Computed values

We ran r²SCAN on erbium-doped HfO2 in the polar Pca2_1 phase, Er on 6.25% of cation sites with compensating V_O on 1.56% of O sites (ε_biax = -2%, (001) film, one Hf30Er2O63 SQS, monodomain, axes: 1 long, 3 along P (P = 0 in fluorite)) (remark: not checked against measurements) and found that its elastic constant C11 is 443 GPa, its elastic constant C22 is 409 GPa, its elastic constant C33 is 429 GPa, its elastic constant C23 is 150 GPa, its elastic constant C13 is 140 GPa and its elastic constant C12 is 195 GPa.
When the band of the antisymmetric C-H stretch of CH3 bonded to C (mixed with the antisymmetric C-H stretch of CH2 bonded to C and S; the lower in wavenumber of 2 such; one mode per cell) at the reacting site after the step EtSH → SEt* + H* (EtSH dissociates at a bond to H) on bare Cu(111) (0.9 nm² cell) is calculated with GGA-PBEsol (remark: the product may have lower forms), the mean length of the stretching bonds is 1.105 Å.
We ran r²SCAN+rVV10//rev-vdW-DF2 on O3 on Ir(111) (remark: the same calculation in rev-vdW-DF2 missed its lab check on binding energies; some starts fell apart, so it may be short-lived) and found that its harmonic free energy of adsorption at 10 Pa (200 °C) is -1.85 eV, its harmonic free energy of adsorption at 10 Pa (300 °C) is -1.60 eV and its harmonic free energy of adsorption at 10 Pa (400 °C) is -1.36 eV.
We ran r²SCAN on V_O–F complex near the a-Al2O3/a-InGaZn4O7 interface (a-Al2O3 side of interface 1, d = 0.2 Å) (remark: one site in one model; a nearby site is lower; a lower state of another sort isn't counted; a lower structure may be missing; not checked against measurements) and found that its passivation reaction energy (negative if exothermic) exchanging atoms with F2 molecules (Fermi level at mid-gap of amorphous InGaZn4O7) is -4.10 eV and its passivation reaction energy (negative if exothermic) from HF, releasing 1/2 H2 (Fermi level at mid-gap of amorphous InGaZn4O7) is -1.28 eV.
We ran r²SCAN with a full core hole on an O atom (neighbours Ga at 1.87 Å (which has 4 O), Ga at 1.91 Å (4 O), Ga at 1.91 Å (4 O)) in amorphous 1:3:6 indium-gallium-zinc oxide (quenched, defect-free, sample ID 3, 1 eV broadening applied, energy calibrant: measured ZnO peak) (remark: such values missed their lab check; a learned potential made the glass) and found that its onset of the O K-edge absorption (where the cross-section reaches 0.25 Mb) is 533.21 eV, its centroid of the O K-edge absorption (over 528 to 548 eV) is 538.75 eV, its peak energy of the O K-edge absorption (1st of 3 peaks) is 534.7 eV, its peak energy of the O K-edge absorption (2nd of 3 peaks) is 537.8 eV and its peak energy of the O K-edge absorption (3rd of 3 peaks) is 546.9 eV.
When an In atom (with a share of the trapped electrons; neighbours O at 2.11, 2.17 and 2.25 Å; nearest metal Zn at 2.56 Å; 3.93 Å from the defect) at interstitial H (charge -1; as a hydroxyl; nearest metals Ga at 2.3 Å, In at 2.4 Å, Ga at 2.4 Å, Ga at 2.6 Å and In at 3.0 Å) in amorphous InGaZnO4 is calculated with r²SCAN ΔSCF (remark: not checked against measurements; a learned potential made the glass; metals trap two of the electrons, and in HSE06 such forms are almost never as stable as charge +1; includes a lasting rearrangement of the glass; without the cell's charged background, about 0.2 eV higher per unit of positive charge), the core-level In 3d binding-energy shift (relative to its element's mean in the defect-free film) is -0.40 eV.
We ran RPBE ΔSCF on r²SCAN+rVV10 geometries on a surface Co atom (bonded to 7 Si, and to C of the adsorbate; 0.5 Å below the adsorbate-free surface's top heavy atom) beside reacted hexafluorobutadiene (split into C4F5 (on Co and Si) and F (on Si)) on clean CoSi2(111) surface with Si–Co–Si trilayer termination (surface coverage 0.91 nm⁻²) (remark: its lab check passed, but had no case like this; other products may be lower) and found that its core-level Co 2p3/2 binding-energy shift (relative to the substrate's own line) is 0.09 eV.
We ran optB88-vdW//r²SCAN+rVV10 on the reaction HfCp(OMe)3 → C8H13HfO3* + H* (by C-H scission; HfCp(OMe)3 = (cyclopentadienyl)trimethoxohafnium) on clean Ru(0001) (1.01 nm² supercell) (remark: r2SCAN+rVV10 missed its lab check on barriers; crowded by its periodic images) and found that its activation barrier (from the adsorbed state) is 0.65 eV and its transition-state energy (relative to the separated reactants) is -1.82 eV.